When a thin film exposing the (111) face of Pd₂Ni₆N (~8 Å thick, indexed on the ordered crystal's axes, outermost Ni replaced by Co) is calculated with DFT-LDA, the net magnetization is 0.63 μ_B/atom.

When V₃NbCo₂ in #123 is calculated with GGA-PBEsol, the net magnetization is 0.43 μ_B/atom.

When manganese bromide (MnBr₂) in #186 is calculated with EV93, the net magnetization is 1.67 μ_B/atom.

When IrCo₃Ni in #8 is calculated with DFT-LDA, the net magnetization is 1.09 μ_B/atom.

We ran HSE on the (100) surface of BaMnFeP2 in I-4m2 (5.7 Å film) and found that its net magnetization is 1.28 μ_B/atom.

We ran r²SCAN on a thin film exposing the (110) face of gadolinium chromate(V) (GdCrO₄) (thickness ~10 Å, Se replacing the outermost O atoms) (remark: doubtful) and found that its net magnetization is 1.11 μ_B/atom.

When the (010) face of ferrous pyrophosphate (Fe₂P₂O₇) in #12 (8.0 Å thin film) is calculated with HLE16, the net magnetization is 0.73 μ_B/atom.

When GdPtSi in I41md is calculated with PBEsol+SOC, the net magnetization is 2.35 μ_B/atom.

When the (001) face of Tl₂ReCl₂Br₄ in #12 (11.8 Å thin film) is calculated with HSE (remark: not the ground state), the net magnetization is 0.33 μ_B/atom.

When CoAgCu₅ in #160 is calculated with r²SCAN, the net magnetization is 0.26 μ_B/atom.

When Mn₃FeCoPd₂Ni in #12 is calculated with GGA-PBEsol, the net magnetization is 2.17 μ_B/atom.

When Tm₂Ni₂Al in #71 is calculated with PBEsol+SOC, the net magnetization is 0.46 μ_B/atom.

When VRu₃Si₂ in #123 is calculated with rMS-RPBEl (remark: doubtful), the net magnetization is 0.16 μ_B/atom.

We ran GGA-PBEsol on the (100) face of DyRh₂Si₂ in #139 (4.0 Å thin film) and found that its net magnetization is 0.93 μ_B/atom.

We ran r²SCAN on the (010) face of FeNiB₂ in #11 (4.5 Å thin film) and found that its net magnetization is 0.40 μ_B/atom.

We ran GGA-PBEsol on the (100) face of UCoAs₂ in #129 (3.9 Å thin film) and found that its net magnetization is 0.22 μ_B/atom.

When the (010) face of Mn₂HfWO₈ in #65 (10.5 Å thin film) is calculated with HSE (remark: not the ground state), the net magnetization is 0.67 μ_B/atom.

When the (100) face of Mn₂Zn₅ in #15 (11.7 Å thin film) is calculated with r²SCAN (remark: not the ground state), the net magnetization is 1.05 μ_B/atom.

We ran GGA-PBEsol on Hf₂Fe₂Ir₄Co₃NiGa₄ in #42 and found that its net magnetization is 0.45 μ_B/atom.

We ran GGA-PBEsol on ZrNbFe₄ in #216 (remark: doubtful) and found that its net magnetization is 0.85 μ_B/atom.

We ran HSE on the (100) face of MnFe₂Ni₃ in #129 (5.2 Å thin film) and found that its net magnetization is 2.09 μ_B/atom.

We ran HSE on Cu4Ga3FeS8 in C2 and found that its net magnetization is 0.31 μ_B/atom.

When the (110) face of RhCo in #141 (10.2 Å thin film) is calculated with HSE12s, the net magnetization is 1.65 μ_B/atom.

When SrAgVTe3 in P21/m is calculated with GGA-PBEsol, the net magnetization is 0.34 μ_B/atom.

When the (100) face of MnAu₃ in #139 (8.0 Å thin film) is calculated with GGA-PBEsol, the net magnetization is 1.07 μ_B/atom.

We ran rVV10 on a two-dimensional crystal of KOsOCl₄ in #12 (2 layers thick) (remark: doubtful) and found that its net magnetization is 0.07 μ_B/atom.

We ran HSE on YIn₃Ir₄O₁₄ in #166 and found that its net magnetization is 0.09 μ_B/atom.

When the (101) surface of CrCo5Ga4 in P4/mmm (8.3 Å film) is calculated with GGA-PBEsol, the net magnetization is 0.42 μ_B/atom.

We ran r²SCAN on the (112̄0) face of Co₃Cu₂Al₂ in #160 (3.9 Å thin film) and found that its net magnetization is 0.79 μ_B/atom.

We ran GGA-PBEsol on the (110) surface of TaFeRhZn in F-43m (10.6 Å film) and found that its net magnetization is 0.14 μ_B/atom.

We ran optPBE-vdW on Mn₂NiAs in #216 and found that its net magnetization is 1.06 μ_B/atom.

When the (110) face of TiCrMnAl in #216 (4.2 Å thin film) is calculated with optB86b-vdW+SOC (remark: doubtful), the net magnetization is 1.22 μ_B/atom.